First-principles data

Compound; Symmetry; Case; Method; Remark; Isotropic ²⁷Al hyperfine coupling a [MHz]; Axial ²⁷Al hyperfine coupling b (A∥ = a + 2b) [MHz]
theta-alumina; -; aluminum–oxygen divacancy (V_Al–V_O), charge +2, spin 3/2, on the Al site with 4 O at a mean 1.77 Å and the O site with 3 Al at a mean 1.83 Å, about Cs symmetry, nucleus: Al with 4 O at 1.75 to 1.80 Å, 3.39 Å from the atom with the most spin, mean of 2 alike; HSE06; "the ground state is unsure; the isotropic part lacks core polarization"; -5.06; 0.27
wurtzite AlN; P63mc; Mg on Al's site, charge 0, spin 1/2, about C3v symmetry, nucleus: Al with 4 N at 1.87 to 1.91 Å, 1.91 Å from the atom with the most spin, mean of 3 alike; PBEsol on HSE06 geometries; the isotropic part lacks core polarization; -15.6; 0.54